At the r²SCAN level, the orthorhombic PtMoHf2Si2(110) surface (space group Pmc2_1, orthorhombic) (10.1 Å film) shows a mean distance to the nearest neighbour of 2.516 Å, a distance between the film's outermost nuclei of 9.574 Å and a shortest distance between two atoms of 2.334 Å. At the r²SCAN level, O_C (site 3 of 8) in 24R-SiC (3.12% O) shows a net spin moment of the cell of 0.000 μB and a largest spin moment on one atom of 0.000 μB. According to PBEsol, a neutral W-on-Nb antisite in TiNbWAl (space group F-43m) (32-atom cell) has a density of states within about 0.4 eV of the Fermi level of 0.762 states/eV per atom. According to PET-OMat-S (machine-learned potential), Zr_La (18-fold site) in hexagonal Co4LaB (space group P6/mmm, hexagonal) (1 in 6) has a substitution energy of -0.93 eV. At the r²SCAN level, the (110) surface of ScHfP2 (space group I41/amd) (7.4 Å film) shows a surface energy of 1.71 J/m2. At the r²SCAN level, Ti2NbMoSe8 (space group Cm) (remark: doubtful: the cells may be in different spin or electronic states, so their differences needn't come from the stated change) shows a density of states within about 0.4 eV of the Fermi level of 0.458 states/eV per atom and a largest spin moment on one atom of 0.455 μB. According to PBEsol, cubic BiIrSc (space group F-43m, cubic) (remark: without LO-TO splitting) has a top optical phonon of 206 cm-1. According to PBEsol, neutral V_O (1-fold site) in a sheet of CoTeMoO6 (36-atom cell) (remark: not the ground state; doubtful) has an ionization energy of 5.02 eV.